Calculated properties

Task: estimate the r²SCAN result for the Ag interstitial (Agᵢ) in Ba₂MgAs₂O₈ [#14] (remark: may include the filling of a band).
Answer: binding energy of one added Ag atom -3.05 eV

Q: What does r2SCAN+rVV10 give for interstitial Ag in Zn2TeSe [P-4m2] (remark: may include the filling of a band)?
A: The binding energy of one added Ag atom is -2.43 eV.